Simulation summary

MnCdS2 (space group C2/m) / GGA-PBE / mean atomic volume: 19 Å³/atom
MgHgSe2 (space group P3m1), P3m1 atomic arrangement with 25% mixed pairs / r²SCAN / mean atomic volume: 28 Å³/atom